At the r²SCAN+U level, LiMgZnCoMn2O8 (P4_3) shows a density of 4.78 g/cm³ and an energy above competing phases of 25 meV/atom.
At the r²SCAN+U level, Y3NiO6 (P2_1/c) shows a density of 5.58 g/cm³ and an energy above competing phases of 120 meV/atom.